With rev-vdW-DF2, we obtain for the reaction Ru(CH3CH)Cp(CO)2* → RuCp(CO)2* + CH3CH* on Ru(10-11) (remark: the barrier may be far too high, as the path may not begin at the reactant's lowest pose) a ruthenium-carbon distance in the activated complex (bond being broken) of 2.62 Å, an abs(ν_imag) at the TS, rigid slab of 227 cm-1, a net Bader charge on the adsorbate in the activated complex of -1.04 e and a ZPE(TS) − ZPE(reactant state) of -0.10 eV.